Calculated properties

1. solid C22H49N3Si3 (SMILES C[Si](C)(C)N(C(=NC1CCCCC1)N([Si](C)(C)C)[Si](C)(C)C)C1CCCCC1), molecular crystal, space group P-1, 2 formula units per primitive cell: rev-vdW-DF2 average silicon–nitrogen bond length 1.782 Å, average silicon–carbon bond length 1.883 Å, shortest intermolecular H···H distance 2.16 Å, shortest C···H contact between neighbouring molecules 2.85 Å, shortest intermolecular C···C distance 3.61 Å
2. solid C14H36N8Si (SMILES CN(C)C(=N[Si](N=C(N(C)C)N(C)C)(N(C)C)N(C)C)N(C)C), molecular crystal, space group P21/c, 4 formula units per primitive cell, hypothetical packing copied from the Ge analogue: rev-vdW-DF2 average silicon–nitrogen bond length 1.731 Å, shortest N···H contact between neighbouring molecules 2.53 Å, shortest intermolecular H···H distance 2.07 Å, shortest C···H contact between neighbouring molecules 2.65 Å